At the MACE-MPA-0 (machine-learned potential) level, ordered Cs0.5Rb0.5CaSb (space group P4mm) shows an elastic stiffness c44 of 7.94 GPa, a ν (Hill average) of 0.268, a longitudinal acoustic velocity (polycrystalline average) of 3.027 km/s, a transverse acoustic velocity vT in polycrystalline form of 1.705 km/s and a Debye temperature from elastic constants of 162.9 K.